Within r2SCAN+rVV10, a freestanding (110)-oriented tetragonal HfO2 (P42/nmc) thin film with a thickness of 8 cation layers (indexed with a = 3.6 Å, b = 3.6 Å, c = 5.2 Å, 2 × (O → 2 F) per 26 Å² surface cell on each side) (remark: not checked against measurements; it may have no barrier to the lower form; only metastable) is found to have a mean cation Bader charge in cation layer 7 (counted from the face with the higher vacuum level) of 2.67 e and a mean cation Bader charge in cation layer 8 (counted from the face with the higher vacuum level) of 2.76 e.
an unsupported (101) nanosheet comprising 8 cationic layers of orthorhombic Pca21-ZrO2 (P along [001], double-sided H2O adsorption (4 per face) with 1 H⁺ removed at P+ and re-adsorbed at P−, all per 37 Å² cell) was studied in r2SCAN+rVV10 (remark: not checked against measurements), where its mean cation Bader charge in cation layer 7 (counted from the polarization's positive face) equals 2.68 e and its mean cation Bader charge in cation layer 8 (counted from the polarization's positive face) equals 2.68 e.
a free-standing (011) film of 8 cation layers cut from polar orthorhombic (Pca21) Hf0.5Zr0.5O2 (polar axis c, Hf and Zr in alternate planes, with 2 × (F⁻ added on the positive face and O replaced by F on the negative face) per 37 Å² cell, faces named by its polarization as cut) was studied in r2SCAN+rVV10 (remark: not checked against measurements; the film left that phase as it relaxed, and what it became depends on the search), where its mean cation Bader charge in cation layer 7 (counted from the polarization's positive face) equals 2.67 e and its mean cation Bader charge in cation layer 8 (counted from the polarization's positive face) equals 2.64 e.